| Formula | Symmetry | Case | Functional | Remark | Result |
|---|---|---|---|---|---|
| non-crystalline In–Ga–Zn oxide with [In]:[Ga]:[Zn] = 1:1:4 | - | O atom (neighbours Zn at 1.99 Å (which has 4 O), Zn at 2.07 Å (3 O), In at 2.11 Å (5 O), In at 2.22 Å (6 O); 3.22 Å from the defect) at an O vacancy (charge 0; the missing O was bonded to 4 Zn; nearest metals Zn at 1.6 Å, Zn at 1.7 Å, Zn at 1.8 Å, Zn at 1.8 Å and Ga at 3.5 Å), smeared by 1 eV, energy axis anchored to the peak position measured for ZnO | r2SCAN with half a core hole | not checked against measurements; a learned potential made the glass | maximum cross-section σ_max of the 1st of 4 O K-edge absorption peaks 0.95 Mb; O K-edge XAS peak cross-section (peak 2 of 4) 0.88 Mb; O K-edge absorption cross section at the 3rd of 4 peaks 0.86 Mb; O K-edge NEXAFS peak height (absolute cross section, 4th of 4 peaks) 0.66 Mb |
| Tl-doped Si3Ge (P-4m2, 2.08% of Si sites substituted, 7.5×10²⁰ cm⁻³) | - | ordered alloy, neutral dopants (periodic supercell), site neighbored by 2 Si and 2 Ge, pristine r2SCAN lattice, site symmetry mm2, spin-orbit coupling excluded | HSE06 on r2SCAN geometries | this method missed its lab check; another form is close in energy, and other methods may prefer it; the band is ill-defined at some k-points; the mass is rough, as the band is strongly mixed | hole optical mass 0.358 m₀; unscreened plasma frequency 1.70 eV |
| insertion channel of the gas-phase SiF2 + HfF4 reaction leading to Hf(SiF3)F3 | - | - | r2SCAN-D4//ωB97X-D3(BJ) | the same calculation in ωB97M-V missed its lab check on activation energies; a lower saddle may exist; part of the path wasn't followed, so the barrier may be higher; a far lower saddle may exist | ΔH_TS (298 K, singlet, step 2 of 2, vs. separated reactants) -10.1 kJ/mol |
| Ir(C2H4)2Cp adsorbed on Ir(211) precovered with 7.7 NH per nm² | - | 1.82 nm² surface supercell | rev-vdW-DF2 | this method missed its lab check on clean surfaces | formation energy (against Ir(C2H4)2Cp(g)) -1.05 eV; adsorption energy difference from the bare surface (positive if weaker) 3.87 eV |
| Ta on the Hf sublattice at the 180° domain boundary on (100) in polar orthorhombic HfO2 (Pca2_1, No. 29) | - | tetragonal pattern reversed, polar layers in register, charge +1, defect at (0, 0, 0) in the non-polar parent cell, one defect per 51 Å² of wall | r2SCAN on r2SCAN+rVV10 geometries | not checked against measurements; uncorrected for its images' field, which can attract the wall | domain-wall binding energy of the defect (positive = bound) 0.076 eV; magnitude of the defect energy difference between the two domains 0.002 eV |
| cleavage of iodine from surface-bound AlFI, with AlF and I both staying adsorbed, on Ni2Al3(10-11) terminated by aluminum | - | - | r2SCAN+rVV10//rev-vdW-DF2 | the same calculation in rev-vdW-DF2 missed its lab check | E_a from the adsorbed reactant 0.22 eV |
| reaction Ni(iPr-amd)2* → Ni(iPr-amd)* + iPr-amd* on Ni/Si-terminated NiSi(111) precovered with 3.9 Cl per nm² | - | 1.54 nm² cell, iPr-amd: N,N'-diisopropylacetamidinate | optB88-vdW//rev-vdW-DF2 | the same calculation in rev-vdW-DF2 missed its lab check on clean surfaces' barriers; the saddle has no imaginary mode on a rigid slab; the layer rearranges into a higher form than its reference, and a lower one may exist; the search may have missed a lower arrangement of the layer | TS energy vs. gas-phase reactant -2.20 eV |
| O vacancy holding one H in amorphous In-Al oxide (In:Al = 2:1) | - | mean over sites, Fermi level at the conduction band minimum, against ½O2 and ½H2 | hybrid DFT (HSE06) | a learned potential made the glass; not checked against measurements | energy of formation for charge state +1 3.14 eV |
| short-circuited Rh(111)/Hf0.5Zr0.5O2(111)/Rh(111) capacitor with the film in the ferroelectric Pca2_1 phase | - | 6 cation planes thick, ordered alloy, fcc Rh strained to fit the film, abrupt single-domain model, polarization counted from cubic fluorite, with 1 O removed for each outermost cation at its top interface, polarized away from the top interface | PBEsol on r2SCAN+rVV10 geometries | not checked against measurements | change in the top electron barrier on going from the stoichiometric to the off-stoichiometric interface -0.37 eV |
| interstitially incorporated B in amorphous Ti47N33O20 | - | relaxed from the largest voids, site-averaged | DFT (r2SCAN) | a learned potential made the glass | Bader charge of B at the transition state of the easiest hop 0.62 e; volume of the Bader basin of B at the easiest hop's saddle 8.9 Å3; local moment on the B atom at the top of the lowest migration barrier 0 μB; nearest-neighbour distance of B at the saddle point of the lowest-barrier hop 1.38 Å |
| hydroxylated α-cristobalite SiO2(101) (single silanols, 4.9 OH/nm²) | - | band of the Hf-O stretch of OH bonded to Hf and O (mixed with the skeletal bend at O bonded to Hf and O; one mode per cell) at the reacting site after the step O-HfCl3* + H2O2 → O-HfCl2(OOH)* + HCl (earlier: HfCl4 binds at O-H and loses Cl as HCl), 1.6 nm² supercell | DFT (PBEsol) | not checked against measurements; the product may have lower forms; less sure, as it couples to atoms that were held | I_IR per cell (E ⊥ surface) 3.2 km/mol |
| bare Cu(100) slab | - | Cl atom (bonded to 4 Cu of the surface) of the adsorbed product of the step WCl5 → WCl4* + Cl*, coverage = 0.99/nm2 | RPBE ΔSCF on r2SCAN+rVV10 geometries | not checked against measurements; may be in another magnetic state; the product may have lower forms | Cl 2p3/2 binding energy shift relative to Cl bonded to H in gas-phase HCl (work function of the adsorbate-free surface added) -4.48 eV |
| pristine (110) facet of rutile-type TiO2 | - | surface Ti atom (bonded to 5 O, and to O of the adsorbate; 1.0 Å below the adsorbate-free surface's top heavy atom) beside the adsorbed product of the step H2O → OH* + H* (H2O dissociates at a bond to H), coverage = 0.87/nm2 | r2SCAN on r2SCAN+rVV10 geometries | the product may have lower forms; less sure, as electrons probably drifted into a level that the hole pulls down | Ti Bader charge (core-hole state, incl. hole charge) 2.12 e |
| hexagonal GaN | - | point defect N_Ga, charge -2, spin 1, about C1 symmetry, nucleus: Ga with 4 N at 1.91 to 1.94 Å, 2.72 Å from the atom with the most spin | hybrid DFT (HSE06) | the state is in doubt; the ground state is unsure; the isotropic part lacks core polarization | smallest-magnitude principal value of the ⁶⁹Ga hyperfine tensor 124 MHz; gallium-69 hyperfine parameter along the principal axis of second-strongest coupling 127 MHz; largest-magnitude principal value of the ⁶⁹Ga hyperfine tensor 158 MHz |
| interstitial O near the amorphous Al2O3/β-Ga2O3(-201) interface | - | 0.7 Å into the β-Ga2O3 from interface 1, bonded to 1 Al + 1 Ga + 1 O at charge +1, bonded to 3 Al at charge -2 | TASK | one site in one model; a metastable level in HSE06; the defect moves or rebonds away from this site; its depth differs with its charge; the same calculation in HSE06 missed its lab check | thermodynamic transition level ε(0/-1) relative to the β-Ga2O3 VBM 2.26 eV; thermodynamic transition level ε(-1/-2) relative to the β-Ga2O3 VBM 2.29 eV |
| amorphous Ga2O3 | - | Ga atom (neighbours O at 1.84, 1.86, 1.86, 1.94 and 2.10 Å; nearest metal Ga at 2.87 Å; 4.7 Å from the defect) at an O vacancy with one H 2.9 Å away (charge 0; as H on metal; the missing O was bonded to 3 Ga; the metals nearest to the vacant site are Ga at 1.4 Å, Ga at 1.8 Å, Ga at 2.6 Å, Ga at 3.4 Å and Ga at 3.5 Å) | DFT (r2SCAN) | a learned potential made the glass; this form is never the stable one in HSE06 | spin-up minus spin-down s-electron count in the atomic PAW sphere 0.003 electrons; p-orbital spin population in the atom's PAW sphere 0.004 electrons; net spin of d character in the atom's projector augmented-wave sphere 0.001 electrons |
| the reaction (CH3)2NNH2* → CH3N(CH2)NH2* + H* on Ru(0001) precovered with 5.9 Cl per nm² | - | 1.02 nm² cell | harmonic transition-state theory on r2SCAN+rVV10//rev-vdW-DF2 | the same calculation in rev-vdW-DF2 missed its lab check on clean surfaces' barriers; any barrier to entering the layer is left out; may be too fast, as any rise to the separated fragments isn't counted | log10(reaction probability per collision from the gas) at 300 °C, site blocking by the layer ignored 0.0 |
| GaAs(110) (clean surface) | - | O atom (bonded to O, and to As of the surface) of intact adsorbed O3, coverage = 0.74/nm2 | r2SCAN+rVV10 | at best metastable, as a reacted form is lower; a bond of the surface opens | d(O–O) 1.41 Å; O(adsorbate)-As(surface) bond distance 1.90 Å; perpendicular height above the outermost heavy atom of the adsorbate-free substrate 1.2 Å |
| amorphous In-Zn oxide (In:Zn = 2:1) | - | O atom (neighbours In at 2.10 Å (which has 5 O), In at 2.14 Å (5 O), In at 2.19 Å (5 O), In at 2.21 Å (6 O); 3.18 Å from the defect) at an O vacancy holding one H (charge +1; as H on metal; the missing O was bonded to 2 In and 2 Zn; nearest metals Zn at 1.8 Å, Zn at 2.0 Å, In at 2.1 Å, In at 3.0 Å and In at 3.7 Å) | LAK on r2SCAN geometries | such values missed their lab check; a learned potential made the glass; includes a lasting rearrangement of the glass | ¹⁷O quadrupole coupling C_Q (eQV_zz/h) 3.00 MHz; EFG tensor asymmetry 0.54 |
| supported Rh_5 cluster on the θ-TaN(0001) surface with a complete NH layer in the next N positions | - | most stable structure located, not reacted with the substrate | r2SCAN+rVV10 | this method missed its lab check; the intact adatom is only metastable; rests on an intact structure that is metastable against reacting with the surface; the program warned about an electronic state; the slab's magnetism may be an artefact; an idealized termination | energy gain per atom on clustering of isolated adatoms (positive if clustering is favourable) 1.41 eV |
| reaction Al(hfac)* → Al* + hfac* on Al-terminated θ-CuAl2(001) precovered with 8.2 F per nm² | - | 1.83 nm² cell, hfac: hexafluoroacetylacetonate | RPBE//rev-vdW-DF2 | this method puts whole depositions too far uphill; the surface itself rearranges; the layer rearranges into a lower form than its reference; an adsorbed state may be short-lived; may include a further rebuilding of the surface | Δ_rE for separately adsorbed species 0.54 eV |
| cleavage of the scandium-nitrogen (Sc-N) bond of the ScN model cluster ScCl2(H2O)-NHSc(OH)2(H2O) by H2O2 in water, the O-O bond of H2O2 remaining whole | - | extra explicit waters: 3, etchant: 1 M, path: new group binds to the metal first | ωB97M-V/C-PCM//B3LYP-D4 | this method missed its lab check; the change with temperature is unreliable; rough, as its top isn't a saddle; the metal has fewer neighbors than in many solids, so may react far more easily than its film; the metal may hold too few waters; ωB97M-V's barriers on metals are below measured ones; forms with a further bridge, which can be much lower, were left out | common logarithm of the transition-state theory (TST) rate per bond per second in 1 molar etchant at 80 °C 3.6 |
| m-HfO2 | - | Nb_Hf–Zr_Hf, charge 0, spin 1/2, about C1 symmetry, nucleus: Nb with 7 O at 2.00 to 2.26 Å, part of the defect and with the most spin | r2SCAN on HSE06 geometries | transition-metal guests' couplings missed their lab check; the orbital term is left out, and may be large; in a test radical the isotropic part was over 25% off the all-electron value | axial part (A∥ − A_iso)/2 of the niobium-93 hyperfine tensor 95.7 MHz |
| hexagonal La2O3 | P-3m1 | point defect Si_i, each chemical potential set to the energy per atom of the pure element | hybrid DFT (HSE06) | a lower state may be missing; not checked against measurements | midgap formation energy -0.39 eV |